Calculated properties

formula & space group & case & functional & remark & result \\
\hline
sixfold-coordinated site on the α-AlF3 (01-12) surface & - & reaction Al(acnac)* + 2 F* → Al vacancy + AlF2(acnac)(g) (acnac = 4-iminopent-2-en-2-olate) at a top Al atom (originally bonded to 6 F), cell area 1.92 nm² & RPBE//r²SCAN+rVV10 & not checked against measurements & E_des(etch product) 2.28 eV \\
In-Ga-Zn oxide (amorphous, 3:2:1 metal atomic ratio) & - & O atom (bonded to 2 In and 1 Zn; 3.57 Å from the defect) at an O vacancy holding one H (charge -1; as H on metal; the missing O was bonded to 1 In, 2 Ga and 1 Zn; nearest metals Ga at 1.8 Å, Ga at 2.2 Å, In at 2.5 Å, Ga at 3.0 Å and Zn at 3.2 Å) & LAK on r²SCAN geometries & such values missed their lab check; a learned potential made the glass; it may ionize in a larger cell; metals trap two of the electrons, and in HSE06 such forms are almost never as stable as charge +1; includes a lasting rearrangement of the glass & ¹⁷O quadrupolar coupling constant C_Q 4.49 MHz \\
polar orthorhombic Hf0.5Zr0.5O2 (space group Pca2_1) with 3.12% of the cations replaced by Mg and 6.25% by Ta & - & no applied stress, one quasirandom Zr15Hf14Ta2MgO64 supercell, single-domain homogeneous reversal by way of the T phase (P4_2/nmc) & DFT-PBEsol & not checked against measurements & energy barrier to polarisation reversal, ΔEb 60.0 meV per formula unit; ΔE(reversed − initial), same dopant site occupancy -1.2 meV per formula unit; half of the polarisation reversal 2P_s along the c-axis 54.3 μC/cm2 \\
bare Ni(100) & - & etch step SF6(g) → 2 F (each on 2 Ni) + SF4 (on 2 Ni), where the SF4 is held only through its F, with no bond from its S to the surface (SF6 breaking its S-F bond), 0.96 nm² cell & transition-state theory on RPBE//r²SCAN+rVV10 & not checked against measurements & log10 of the gas-surface reaction rate per open site in s⁻¹ at 1 Torr and 25 °C, gas phase as the initial state -5.9; log10 of the gas-surface reaction rate per open site in s⁻¹ at 1 Torr and 250 °C, gas phase as the initial state -1.6; log10 of the gas-surface reaction rate per open site in s⁻¹ at 1 Torr and 600 °C, gas phase as the initial state 1.0 \\
reaction Cr(C6H6)(CO)2(g) → Cr(CO)2(g) + C6H6(g) & - & - & PBE0-D3(BJ)//ωB97X-D3(BJ) & not checked against measurements; a ground state's spin is unsure & BDE(0 K) 1.95 eV \\
slab of Ge(110) whose top-layer atoms are each capped with one H & - & etch step (*Ge)(*GeH)GeCl2 → the surface without it + GeCl2(g) (GeCl2 leaving; once the site has reacted with 1 HCl), in-plane cell area of 1.36 nm² & RPBE//r²SCAN+rVV10 & r2SCAN+rVV10 missed its lab check on barriers & energy barrier 0.51 eV; Ea,rev (from adsorbed products) 1.05 eV \\
cubic gallium monophosphide (GaP) & F-43m & primary knock-on phosphorus atom, primary knock-on atom with 4 bonds to Ga, given 20.6 eV of kinetic energy along [-0.2 -1 -0.57], 29° from head-on with a bonded neighbor, aimed 1.1 Å wide of the Ga atom 2.1 Å ahead, one 144-atom simulation at 0 K & RPBE on r²SCAN geometries & not checked against measurements; may be off, as a trajectory didn't conserve energy well & trajectory's peak potential energy above that of the defect-free crystal 15.61 eV \\
orthorhombic dinickel silicide (Ni2Si) & Pnma & gallium diffusion via vacancies, Ni-substitutional, in a pair with V_Ni, axes chosen so that c > a > b & PBEsol on r²SCAN geometries & the same calculation in r2SCAN missed its lab check & diffusion activation energy at constant vacancy concentration 1.08 eV \\
ligand swap between (cod)Pt(CH3)2 and Al(CH3)2Cl in the gas phase, forming (cod)Pt(CH3)Cl + Al(CH3)3 & - & cod: 1,5-cyclooctadiene & transition-state theory with Eckart tunneling on ωB97M-V//ωB97X-D3(BJ) & not checked against measurements; part of the path wasn't followed, so the barrier may be higher; overstated, as the saddle lies below the reactants & decadic logarithm of the fraction of reactive collisions in the infinite-pressure limit at 100 °C -7.3; decadic logarithm of the fraction of reactive collisions in the infinite-pressure limit at 200 °C -6.8; decadic logarithm of the fraction of reactive collisions in the infinite-pressure limit at 300 °C -6.8; decadic logarithm of the fraction of reactive collisions in the infinite-pressure limit at 400 °C -6.7 \\
reaction NiCp(NO)* → Ni(NO)* + (Cp)* on Ni/Si-terminated NiSi(010) (axes b < a < c) & - & - & rev-vdW-DF2 & this method missed its lab check; no saddle, and the path may rise further & proposed-path barrier height above the adsorbed initial state 0.84 eV; apparent barrier along the proposed path, referenced to the gas-phase reactant -2.00 eV \\
Rh substituting for one Ru atom 3.9 Å beneath the stepped Ru(10-15) surface & - & - & r²SCAN+rVV10 on rescaled rev-vdW-DF2 geometries & the same calculation in rev-vdW-DF2 missed its lab check on pure metals & formation energy of substitutional Rh on the Ru site (referenced to the elemental solids) -0.02 eV \\
sixth transition state in the aqueous oxidation of the Ge-Si bond of Ge(OH)3-SiH3 (a cluster model of SiGe) by peracetic acid with HF & - & 3 further explicit waters, etchant at 1 mol/L, its parts already together, multistep oxidation; at this point: H transfer & B3LYP-D4/C-PCM & - & germanium–silicon separation along the bond to the leaving group 6.282 Å; abs(ν_imag) 238 cm⁻¹ \\
PtAl2 & Fm-3m & free-standing 2.92 nm thick (110) film, 14 atomic layers, 300 K, current along [1-10], by projection on atomic spheres & DFT (r2SCAN) & - & proportion of the total ballistic conductance G_bal on the Al and Pt atoms of plane 7 from the top 7.3 % \\
wurtzite aluminium nitride & - & Zn_{Al}–Ti_{Al}, ground-state structure at each charge state q & hybrid DFT (HSE06) & not checked against measurements & relaxation volume of the defect with charge 0 6.3 Å3; formation energy sensitivity to equibiaxial tensile strain in the (001) plane for the defect with charge 0, ∂E_form/∂ε -155 meV/%; formation energy change per unit tensile strain under [100] uniaxial stress, defect charge 0 -55 meV/% \\
bare β-Si3N4(0001) & - & C atom (in C5MoO5; bonded to O and Mo; one of 3 alike) of reacted Mo(CO)6 (split into C5MoO5 (on N and Si) and CO (on N and Si)), coverage 0.67 per nm² & r²SCAN on r²SCAN+rVV10 geometries & the surface is metastable, as it has a lower form; other products may be lower & Q_Bader of C (ground state) 0.93 e; Bader charge of C with the core hole (hole charge included) 0.33 e; Bader electrons gained by the adsorbate upon core-hole creation (overestimates the charge transfer) 0.43; difference between the highest and lowest initial-state C 1s shifts of like atoms 0.23 eV \\
amorphous In-Ga-O with In:Ga = 1:1 & - & Ga atom (bonded to 4 O; 3.97 Å from the defect) at an O vacancy with one H 2.6 Å away (charge -1; as H on metal; the missing O was bonded to 2 In and 1 Ga; the metals nearest to the vacant site are Ga at 1.6 Å, In at 1.9 Å, In at 2.0 Å, Ga at 3.6 Å and In at 3.7 Å) & HSE06 on r²SCAN geometries & such values missed their lab check; a learned potential made the glass; metals trap two of the electrons, and in HSE06 such forms are almost never as stable as charge +1 & C_Q(⁷¹Ga) -21.5 MHz \\
titanium-doped GeO2 in the rutile (P42/mnm) structure (Ti on 2.08% of Ge sites, 7.5×10²⁰ Ti atoms per cm³) & - & periodically repeated neutral dopants, lattice constants fixed at the undoped r2SCAN values, no SOC & LAK on r²SCAN geometries & the same calculation in HSE06 missed its lab check; other states lie between the host-like edges & calculated Δ(EC − EV) on doping for the host-like band edges 0.101 eV \\
In-Ga-Zn oxide (amorphous, 1:4:1 metal atomic ratio) & - & O atom (bonded to 2 Ga and 1 Zn; 3.71 Å from the defect) at interstitial H (charge +1; as a hydroxyl; nearest metals Ga at 2.4 Å, Ga at 2.4 Å, Ga at 2.8 Å, Zn at 3.0 Å and Ga at 3.1 Å) & HSE06 on r²SCAN geometries & such values missed their lab check; a learned potential made the glass & ¹⁷O quadrupolar coupling constant C_Q 5.36 MHz \\
tetragonal zirconium(IV) silicate (ZrSiO4) & I41/amd & K_{Si} center & G₀W₀@r²SCAN + r²SCAN relaxation energies & the host's gap may be too narrow; the carriers probably lie mostly on the host's atoms; not converged with the cell's size; not checked against measurements & (+2/+1) defect level above the top of the valence band 1.69 eV; (+1/0) defect level above the top of the valence band 2.85 eV; (0/−1) defect level above the top of the valence band 2.49 eV \\
V_N–2H complex near the interface of Si3N4 on the polar Al0.25Ga0.75N faces & - & in the Al0.25Ga0.75N layer, 1.4 Å from its metal-polar (0001) boundary with Si3N4 (interface 1) & HISS & one site in one model; a metastable level in HSE06; the passivant doesn't stay bonded at the defect; its depth differs with its charge; the same calculation in HSE06 missed its lab check & Fermi level position above the Al0.25Ga0.75N VBM where the stable charge state changes between +3 and +2 2.86 eV; Fermi level position above the Al0.25Ga0.75N VBM where the stable charge state changes between +2 and +1 2.28 eV \\
dissociation of adsorbed Rh(CH2CHCH2)(CO)2 into adsorbed Rh(CH2CHCH)(CO)2 and H on Al/Rh-terminated RhAl(110) with 15.8 preadsorbed Al atoms per nm² & - & A = 1.01 nm² & rev-vdW-DF2 & the surface itself rearranges & C-H bond length in the transition state (breaking bond) 1.72 Å; absolute value of the transition-state imaginary frequency, frozen slab 852 cm⁻¹; zero-point energy contribution to the forward activation barrier -0.16 eV \\
cubic diamond (carbon) & - & S_{C}–Be_{C}, charge -1, spin 1/2, about Cs symmetry, nucleus: C with 3 C at 1.51 to 1.55 Å and 1 S at 1.70 Å, 1.7 Å from the atom with the most spin, mean of 2 alike & r²SCAN on HSE06 geometries & - & site spin magnetisation (Voronoi-cell integration) 0.046 electrons \\
GaN(10-10) with each surface Ga terminated by one F and each surface N by one H & - & etch step *Ga + *NH2 + HF(g) → *Ga-F + NH3(g) (HF turning NH2 into NH3; once the site has reacted with 1 HF), in-plane cell area of 0.99 nm² & RPBE//r²SCAN+rVV10 & not checked against measurements; a better way to the gas may need less; includes a rearrangement after desorption & desorption energy of the gas-phase product -0.26 eV \\
SiH(CH3)3* → Si(CH3)3* + H* on Mo(110) precovered with 10.7 O/nm² & - & A = 1.12 nm² & optB88-vdW//rev-vdW-DF2 & the same calculation in rev-vdW-DF2 missed its lab check on clean surfaces' barriers; the layer has a lower arrangement that the search missed; the barrier may be too high, as the path starts above the reactants' lowest state; the saddle has no imaginary mode on a rigid slab & reaction barrier measured from the adsorbed reactant 0.97 eV \\